Simulation summary

Calculations on the first intermediate in the aqueous cleavage of the Si-Si bond of SiHF-Si on an edge of a ten-atom cage cut from silicon and capped with H, as on a (100) face (a cluster model of silicon) by water (helped by H3PO4) (3 further explicit waters, etchant at 1 mol/L, associative path; at this point: adduct) with B3LYP-D4/C-PCM yield a Si-Si distance (bond to the leaving group) of 2.497 Å, a Si-O distance (new bond) of 1.729 Å and an angle between the new bond and the bond to the leaving group of 92 degrees. With r2SCAN+rVV10, we obtain for the band of the O-H stretch of weakly hydrogen-bonded OH bonded to two Hf (the lower in wavenumber of 2 such; one mode per cell) at the reacting site after the step O-H* + (O)2HfCl2* → (O)3HfCl* + HCl (earlier: HfCl4 binds at O-H and loses Cl as HCl, then the grafted group loses Cl as HCl to another O-H; one surface proton had also moved) on hydroxylated monoclinic HfO2(001), with 7.6 bridging OH per nm² (1.1 nm² cell) (remark: such values missed their lab check in r2SCAN+rVV10; the product may have lower forms) a harmonic wavenumber of 3650 cm-1 and a harmonic wavenumber with D in place of H of 2656 cm-1. With r2SCAN + transition-state theory, we obtain for hydrogen interstitial (H_i) in a-In-Ga-Zn-O with In:Ga:Zn = 2:1:3 (162-atom model no. 3) (remark: a learned potential made the glass; the activation energy is too high, to judge by measurements) a log10 of the defect's diffusivity in cm²/s (charge +1, at 100 °C) of -15.1, a log10 of the defect's diffusivity in cm²/s (charge +1, at 200 °C) of -12.1, a log10 of the defect's diffusivity in cm²/s (charge +1, at 300 °C) of -10.2 and a log10 of the defect's diffusivity in cm²/s (charge +1, at 400 °C) of -8.9. With HSE06, we obtain for Cl on Se's site next to O on Se's site in 2H-WSe2 (P63/mmc) (2H polytype, at the measured lattice, charge 0, Cs symmetry, local vibrational mode: the 3rd highest of 4) a harmonic wavenumber (72-site cell, one k-point) of 499 cm-1. With G₀W₀@r2SCAN + r2SCAN+rVV10 relaxation energies, we obtain for an interstitial carbon atom in Al4Sb3As (No. 215) (ordered alloy) (remark: a lower state may be missing; spin-orbit coupling matters here, and is left out; not converged with the cell's size; not checked against measurements) a transition level above valence band (+1/0) of 0.37 eV. With r2SCAN, we obtain for a Si dangling bond with three N back-bonds plus an added H atom near the interface between Si3N4 and the polar faces of Al0.25Ga0.75N (amorphous Si3N4 on Al0.25Ga0.75N(000-1) (N face), interface no. 2, 5.1 Å from the interface into the Si3N4) (remark: one site in one model; this method missed its lab check) a Si-H bond length (charge state 0) of 1.471 Å, a harmonic Si-H stretch wavenumber (charge state 0) of 2287 cm-1, an anharmonic Si-H stretch wavenumber (charge state 0) of 2225 cm-1, a harmonic Si-D stretch wavenumber (charge state 0) of 1645 cm-1 and an anharmonic Si-D stretch wavenumber (charge state 0) of 1613 cm-1. With r2SCAN, we obtain for Cl at a vacancy trap on the Ti sublattice of Ti2AlC (No. 194) (Cl–Ti coordination number 3, V_Ti rearranged to V_Al + Al_Ti, vacancy E_f included, reference states: Cl2(g) and elemental Ti) (remark: not checked against measurements) a solution energy (without zero-point energy) of 1.60 eV and a solution energy (with zero-point energy) of 1.62 eV. With rev-vdW-DF2//r2SCAN+rVV10, we obtain for the reaction O(g) → O(surface) on O/Ta(110) with 3.3 O atoms nm⁻² adsorbed on the originally clean surface (A = 0.92 nm² per surface cell) (remark: r2SCAN+rVV10 missed its lab check) a mean reaction energy (from zero up to this coverage) of -8.20 eV. Calculations on the elementary step CH3CO* → CH2CO* + H* at the Al/Ru-terminated (110) surface of RuAl with rev-vdW-DF2 (remark: not checked against measurements) yield a reaction energy (each species adsorbed separately) of 0.02 eV. With r2SCAN+rVV10 + transition-state theory with a kT/h prefactor, we obtain for a near-interface Si dangling bond with one Si–Si and two Si–O back bonds in a stack of SiO2 on Si0.75Ge0.25(110) coherently strained to Si (1.4 Å into the amorphous SiO2 from interface 1, total charge 0, reaction: Si-Cl + H2O → Si-OH + HCl) (remark: one path at one site in one model; a higher saddle may be missing; not checked against measurements) a log10 of the zero-point-corrected forward rate per second (at 125 °C) of 0.0, a log10 of the zero-point-corrected forward rate per second (at 400 °C) of 5.5, a log10 of the zero-point-corrected reverse rate per second (at 125 °C) of -1.7 and a log10 of the zero-point-corrected reverse rate per second (at 400 °C) of 4.5. Calculations on AlN in the flat-layer P6_3/mmc-type hexagonal structure (planarity imposed), with Ca on 16.7% and Zr on 16.7% of cation sites (pinned to the wurtzite polymorph's (0001) surface mesh, biaxial in-plane strain of +1%, cation disorder from a single Al32Ca8Zr8N48 SQS) with r2SCAN+rVV10 yield a volume per cation site of 22.29 Å³, a c/a ratio of 1.383 and a mean in-plane stress (positive if tensile) of -16.9 GPa. With PBEsol ΔSCF on r2SCAN+rVV10 geometries, we obtain for a Cl atom (bonded to Mo; Cl-Mo 2.28 Å) of intact adsorbed MoOCl4 on bare monoclinic ZrO2(-111) (coverage 0.75 per nm²) (remark: not checked against measurements; partly dissociated, with a bond stretched by over 18%) a core-level Cl 2p3/2 binding-energy shift (relative to Cl bonded to Mo in gaseous MoOCl4) of -1.73 eV. Calculations on Mn on B's site in cubic BAs (F-43m) (net spin 3 μB at charge +1 and 4 μB at charge 0) with HISS (remark: may be a broken-symmetry spin state; such values missed their lab check) yield a relaxation energy (charge +1, from the geometry of charge 0) of 0.09 eV, a Huang Rhys factor (charge +1, from the geometry of charge 0) of 4.3, an effective phonon energy (charge +1, along the +1/0 configuration coordinate) of 20 meV, a relaxation energy (charge 0, from the geometry of charge +1) of 0.09 eV, a Huang Rhys factor (charge 0, from the geometry of charge +1) of 4.9 and an effective phonon energy (charge 0, along the +1/0 configuration coordinate) of 19 meV. Calculations on gaseous GaC6H16N in the saturated vapor over solid Ga2(NiPr2)2H4 (molecular crystal, space group C2/c, Z = 2 in the primitive cell, hypothetical structure based on the Al analogue) with PBE0-D4//rev-vdW-DF2 (remark: the same calculation in rev-vdW-DF2 missed its lab check on differences between like compounds; melting and decomposition are ignored; this method overstates metal-organics' vapor pressures, on average over tenfold; a very soft mode may overstate the entropy and pressure) yield a mole fraction (at the temperature where the vapor pressure is 1 Torr) of 0.0049. With transition-state theory on HSE06-D3(BJ)//r2SCAN+rVV10 with a ωB97M-V cluster correction, we obtain for the reaction SiH2(g) + CH3* → CH2(SiH3)* (insertion in a surface bond) at a surface Si atom on otherwise H-terminated 4H-SiC(11-20) (an adjacent carbon terminated by hydrogen, lateral cell area 1.07 nm²) (remark: not checked against measurements) a log10 of the rate of crossing the barrier in s⁻¹ (from the gas at 1 Torr, per free site, 1100 °C) of 0.6, a log10 of the rate of crossing the barrier in s⁻¹ (from the gas at 1 Torr, per free site, 1350 °C) of 1.1 and a log10 of the rate of crossing the barrier in s⁻¹ (from the gas at 1 Torr, per free site, 1600 °C) of 1.5. With r2SCAN, we obtain for Ca interstitial in a-Si2N2O (Fermi energy at midgap) (remark: not checked against measurements; a learned potential made the glass; no lower charge was tried; the guest binds to a flaw of the glass in some cells) a most stable charge state of 0.00 e.